Calculated properties

## Na3LuCl6(11-20) surface (space group R-3, #148), 14.0 Å film
PBEsol results
ionization energy: 7.07 eV

## KTlSe3 (space group Cmc21), (110) surface, 6.0 Å film
HSE06 results
ionization energy: 4.77 eV

## Hf3Zr2Se10, neutral Hf-on-Zr antisite in a sheet, 30-atom cell
optB86b-vdW results
ionization energy: 5.61 eV

## Rb2ZrCl4Br2(101) surface (space group I4/m, #87), 17.9 Å film
r²SCAN+rVV10 results
ionization energy: 7.06 eV

## ordered In0.4Ga0.2Al0.4As(100) surface (space group C2, #5), 18.5 Å film
r²SCAN results
ionization energy: 4.83 eV

## K2PbSn2Se4(010) surface (space group C2/m, #12), 8.3 Å film
HSE06 results
ionization energy: 4.27 eV

## TiVO4(110) surface (space group C222_1, #20), 13.8 Å film
r²SCAN+D3(BJ) results
ionization energy: 5.38 eV

## HfTiSnS6 (space group Cm, #8), isolated sheet, 1 layer
r²SCAN+D3(BJ) results
ionization energy: 6.75 eV

## Mg3MnO4 (space group I4/mmm), (100) surface, 8.5 Å film
PBEsol results
remark: not the ground state
ionization energy: 2.05 eV

## SnGeO3 (space group R-3, #148), isolated sheet, 2 layers
r²SCAN+rVV10 results
ionization energy: 5.35 eV

## ordered Hg0.2Zn0.8Te(100) surface (space group Imm2, #44), 8.7 Å film
HSE06 results
ionization energy: 5.67 eV

## Cs3GaF6(11-20) surface (space group R-3, #148), 13.4 Å film
optPBE-vdW results
ionization energy: 6.88 eV

## ordered ZrSe1.5Te0.5 (space group Cm, #8), isolated sheet, 2 layers
HSE03 results
remark: doubtful: this k-mesh is coarse for a metal
ionization energy: 5.36 eV

## KAsSeO6 (space group P312), (11-20) surface, 4.8 Å film
r²SCAN results
ionization energy: 6.96 eV

## InSnTe, isolated sheet
HSE06 results
ionization energy: 5.10 eV

## KCd2Zn2As3(11-20) surface (space group R-3m, #166), 6.3 Å film
SG4 results
ionization energy: 4.23 eV

## ordered In0.2Ga0.8As(010) surface (space group Cm, #8), 6.1 Å film
r²SCAN results
ionization energy: 5.23 eV

## Cu2CrSe4 (space group P-42m, #111), isolated sheet, 1 layer
LDA results
ionization energy: 5.11 eV

## CaOCl, isolated sheet
MS0 results
ionization energy: 7.59 eV

## Ga4AlN2As3(11-20) surface (space group R3m, #160), 3.7 Å film
HSE06 results
ionization energy: 5.96 eV

## Tl2Cu2ZrS4(010) surface (space group C2/m, #12), 3.7 Å film
r²SCAN results
ionization energy: 5.26 eV

## SrO3 (space group Aea2), (100) surface, 11.7 Å film
r²SCAN results
ionization energy: 4.29 eV

## Fr2RbLuF6(110) surface (space group Fm-3m, #225), 10.2 Å film
HSE06 results
ionization energy: 8.45 eV

## Tl2PtCl6 (space group Fm-3m), (111) surface, 16.8 Å film
r²SCAN results
ionization energy: 7.05 eV

## Mo2S3Te, V substituting for Mo (next to 4 S and 2 Te) in a sheet, 1 in 12
r²SCAN results
remark: doubtful
ionization energy: 6.06 eV

## CrSeBr, S substituting for Se in a sheet, 1 in 12
r²SCAN results
ionization energy: 6.41 eV

## CsNa2H2F(010) surface (space group Immm, #71), 9.2 Å film
PBEsol results
ionization energy: 3.90 eV

## ScOBr, neutral O monovacancy in a sheet, 24-atom cell
r²SCAN results
ionization energy: 5.46 eV

## InGaS2Se (space group Cmc2_1, #36), isolated sheet, 1 layer
SCAN+rVV10 results
ionization energy: 6.89 eV

## BiSbSe2Te (space group R3m, #160), isolated sheet, 1 layer
LDA results
ionization energy: 5.81 eV

## baryte (BaSO4), (001)-oriented surface, 7.1 Å film
PBEsol results
ionization energy: 6.80 eV

## KO (space group Cmce), (110) surface, 7.2 Å film
r²SCAN results
ionization energy: 2.50 eV